RPBE//r2SCAN+rVV10 predicts that the reaction Si3H8(g) + H* → SiH3* + Si2H6(g) (exchange with a surface group; the molecule's Si atom gives one of its own H atoms to the leaving group, and takes the surface's) at a surface Si atom on H-covered Si(001)-2×1, strained by +3.0% in its plane (2.51 nm² cell) (remark: not checked against measurements) has an activation barrier from the adsorbed state of 1.60 eV, an apparent activation energy (TS relative to the separated reactants) of 2.01 eV, a reverse activation barrier measured from the adsorbed final state of 1.83 eV and a maximum uphill energy along the full pathway through desorption, from any state to any later one of 2.01 eV.
rev-vdW-DF2//r2SCAN+rVV10 gives the reaction C2F3O2* + H* → CF3COOH at a full inhibitor layer of CF3COOH (bound by CF3COOH + OH* → C2O2F3* + H2O; 0.7 per nm²) on methylated amorphous SiO2 (a model of SiOCH), with 2.8 Si-CH3 and 1.4 OH per nm² (1.45 nm² cell) (remark: r2SCAN+rVV10 missed its lab check on layers' densities and losses; from a constrained structure, not a true saddle; one patch of a glass that a learned potential made; the products lie above the transition state; the saddle may be that of another motion; the slab may have a lower form) an activation barrier of 3.73 eV.
rev-vdW-DF2//r2SCAN+rVV10 predicts that the etch step (*Ge)SiF3 + HF(g) → *GeH + SiF4(g) (HF breaking the last Si-Ge back bond; once the site has reacted with 2 F2) on Si0.5Ge0.5(100)-(2×1) surface, each dimer atom capped by one F (site with one Si atom initially bonded to three F (1.56, 1.59, 1.59 Å) and one Ge (2.36 Å), 1.22 nm² surface cell) (remark: r2SCAN+rVV10 missed its lab check on barriers; a higher saddle may lie on the way; one random arrangement of the alloy; other bonds change too; the saddle covers only a later part of the step) has an activation barrier relative to the initial state of 1.63 eV and an energy of the transition state relative to the isolated reactants of 0.31 eV.
rev-vdW-DF2//r2SCAN+rVV10 gives the reaction N-Hf(NH2)(NMe2)2* + NH3 → N-Hf(NH2)2(NMe2)* + HNMe2 (co-reactant's ligand exchange; following N-H* + Hf(NMe2)4 → N-Hf(NMe2)3* + HNMe2 and then N-Hf(NMe2)3* + NH3 → N-Hf(NH2)(NMe2)2* + HNMe2; the grafted Hf is bonded to one NH and one NH2 of the surface) on β-Si3N4(0001) with 6.0 NH2 and 6.0 NH per nm² (1.50 nm² cell) (remark: r2SCAN+rVV10 missed its lab check on barriers) an activation barrier from the adsorbed state of 0.74 eV, an apparent activation energy (TS relative to the separated reactants) of 0.22 eV, a reverse activation barrier measured from the adsorbed final state of 0.36 eV and a maximum uphill energy along the full pathway through desorption, from any state to any later one of 0.78 eV.